DFT results

Crystal & Case & Method & Remark & Result \\
\hline
substitutional chlorine impurity (Cl_O) in amorphous InGaZnO$_4$ & at an O site originally bonded to Zn at 1.96 Å, In at 2.03 Å, In at 2.08 Å, Fermi level at the conduction band minimum, against ½Cl2 and ½O2 & HISS & a learned potential made the glass; not checked against measurements; one site in one model; the ion has left its site, so it's more like an interstitial near a neutral vacancy & formation energy at charge -1 1.36 eV \\
hydroxylated α-cristobalite SiO$_2$(101) (single silanols, 4.9 OH/nm²) & band of the Si-O stretch of O bonded to two Si (mixed with the O-Si stretch of SiH3 bonded to O; one mode per cell) at the reacting site after the step O-H* + SiH3(NiPr2) → O-SiH3* + HNiPr2, 1.6 nm² cell & r2SCAN+rVV10 & not checked against measurements; the product may have lower forms & IR intensity per cell from the dynamic dipole normal to the surface 230 km/mol \\